Simulation summary

The (100) face of WMo in P4/nmm (11.1 Å slab) was studied in N12 (remark: doubtful), where its near-Fermi-level density of states (DOS, window half-width ≈ 0.2 eV) equals 0.780 states/eV per atom.